Calculated properties

## polar orthorhombic hafnium oxide (space group Pca2₁), titanium at the hafnium position (Ti_Hf), total spin moment of 2 μB in the +2 charge state and 1 μB in the +1 charge state
HSE06 results
remark: the same atoms are lower as another defect; such values missed their lab check
effective harmonic phonon energy of the q = +2 potential energy curve in the +2/+1 configuration coordinate diagram: 26 meV
lattice relaxation energy in charge state +1, starting from the relaxed structure of charge state +2: 1.30 eV
mean number of phonons emitted (Huang–Rhys factor) on relaxing in charge state +1 from the charge +2 geometry: 41
effective harmonic phonon energy of the q = +1 potential energy curve in the +2/+1 configuration coordinate diagram: 27 meV
PL band width W(0 K) for electron capture by the +2 state: 0.52 eV

## IGZO (space group P2/m), oxygen self-interstitial (Oᵢ), ordered-cation model, N↑ − N↓ equivalent to 1 μB at q = +1 and 0 μB at q = 0
DD-r²SCAN results
remark: such values missed their lab check
effective harmonic phonon energy of the q = +1 potential energy curve in the +1/0 configuration coordinate diagram: 31 meV
lattice relaxation energy in charge state 0, starting from the relaxed structure of charge state +1: 1.58 eV
mean number of phonons emitted (Huang–Rhys factor) on relaxing in charge state 0 from the charge +1 geometry: 43
effective harmonic phonon energy of the q = 0 potential energy curve in the +1/0 configuration coordinate diagram: 34 meV
PL band width W(0 K) for electron capture by the +1 state: 0.59 eV

## low quartz (silica), oxygen–silicon divacancy (V_O–V_Si), spin magnetic moments of 0 and 1 μB in charge states +2 and +1, respectively, metastable in charge state +2
HISS results
remark: a lower electronic state was found; it has rearranged away from the named sites; one charge is never the lowest (negative U); an unsure charge correction; one vibration describes it poorly; such values missed their lab check
effective harmonic phonon energy of the q = +2 potential energy curve in the +2/+1 configuration coordinate diagram: 49 meV
mean number of phonons emitted (Huang–Rhys factor) on relaxing in charge state +1 from the charge +2 geometry: 100
effective harmonic phonon energy of the q = +1 potential energy curve in the +2/+1 configuration coordinate diagram: 37 meV